Simulation summary

DD-PBE0 on HSE06 geometries run on alpha-gallium(III) nitride, F_N–Fe_Ga center, charge +2, spin 5/2, about Cs symmetry, nucleus: F with 1 Fe at 2.10 Å and 3 Ga at 2.21 to 2.31 Å, part of the defect, 2.1 Å from the atom with the most spin finished: ¹⁹F isotropic hfc constant = 62.8 MHz, anisotropic ¹⁹F hyperfine constant b (A∥ = a + 2b) = 15.8 MHz, spin density integrated over the atom's Voronoi cell = 0.069 electrons